Simulation summary

## AlCuPtRu in F-43m
AM05 results
remark: doubtful
spin polarisation near the Fermi level: -4.59 %
largest spin moment on one atom: 0.178 μB